Computed values

## pristine p(2×2)-reconstructed Si(100) with buckled dimers, surface Si atom (bonded to Si, and to 2 F and N of the adsorbate; 0.1 Å above the adsorbate-free surface's top heavy atom) beside reacted NF3 (split into N (on Si) and 3 × F (on Si)), areal coverage of 0.85 per square nanometer
r2SCAN+rVV10 results
remark: other products may be lower
d_Si-Si: 2.31 angstrom
shortest surface–adsorbate Si–F distance: 1.58 angstrom
maximum Si–F bond distance to the adsorbate: 1.59 angstrom
Si–N bond length to the adsorbate: 1.71 angstrom

## buckled-dimer Si0.5Ge0.5(100)p(2×2) surface without adsorbates, surface Si atom (bonded to Si and 2 Ge, and to C of the adsorbate; 0.5 Å below the adsorbate-free surface's top heavy atom) beside reacted AlMe3 (split into C2H6Al (on Ge and Si) and CH3 (on Si)), areal coverage of 0.82 per square nanometer
r2SCAN+rVV10 results
remark: one random arrangement of the alloy; other products may be lower
d_Si-Si: 2.42 angstrom
distance from Si to its nearest bonded Ge neighbour: 2.44 angstrom
Si-Ge bond length (max): 2.53 angstrom
Si–C bond length to the adsorbate: 2.01 angstrom